First-principles data

1. Ta-Ru compound TaRu3 (space group #187), neutral vacancy on the Ru sublattice, Wyck. 1b, frac. coords. 0 0 0.5, Ru-rich environment: r²SCAN E_f 2.77 eV
2. CuAu-ordered Ga2SbAs (space group P-4m2), As migration by the interstitial mechanism, path: the easiest: r2SCAN+rVV10 on a learned potential's paths Em 0.91 eV
3. cadmium beryllium sulfide Cd3BeS4 (space group #215), vacancy on the S sublattice, Δμ at the growth limit of lowest defect ΔHf: r2SCAN with HSE06 band edges defect formation energy E^f for a mid-gap Fermi level 0.73 eV
4. Y(CN2)F (space group #11), Zr at the Y position: r2SCAN with HSE06 band edges photoluminescence linewidth at 300 K for recombination of a valence-band hole with the defect in charge state 0 0.62 eV
5. barium iridium tantalum oxide Ba4Ir3TaO12 (space group #166), (10-14) slab, terminated by a half-occupied layer of Ba2O2, with Ir beneath, from the bulk band edges: HSE06 conduction band minimum below the vacuum level 2.43 eV
6. barium strontium silver phosphide BaSrAg2P2 (space group #164), (0001) slab, terminated by a half-occupied layer of Sr, with AgP beneath, from the bulk band edges: r2SCAN+rVV10 (remark: The ionisation energy lies outside the usual range, so it may be wrong) ionisation energy 1.47 eV
7. Sr4Nb2O9 (space group P63/m), Mn on Nb's site: r2SCAN with HSE06 band edges N_unpaired (q = +2) 0.00, N_unpaired (q = +1) 1, N_unpaired (q = 0) 2, N_unpaired (q = -1) 3, N_unpaired (q = -2) 4
8. Ba2TiO4 (space group P21/c), (001) surface, ending in Ba over O, from the bulk band edges: HSE06 ionisation energy 5.05 eV
9. Er2ReB6 (space group Pbam), (010) surface, ending in B over ErB: r²SCAN electron work function 3.51 eV
10. MgCu2-type LaAl2(100), terminated by a half-occupied layer of La, with 2 Al beneath: r²SCAN electron work function 2.85 eV
11. Ba2In2O5 (space group Pmm2), (010) surface, ending in half a plane of InO2 over Ba, from the bulk band edges: r²SCAN conduction band minimum below the vacuum level 4.52 eV
12. quartz (SiO2) (space group #154), pair made of Al at the Si position and Hf at the Si position: HSE06 binding energy Eb for (Al(Si)–Hf(Si))⁰ from Al(Si)⁰ + Hf(Si)⁰ (positive = bound) 0.13 eV, binding energy Eb for (Al(Si)–Hf(Si))⁻¹ from Al(Si)⁻¹ + Hf(Si)⁰ (positive = bound) -0.17 eV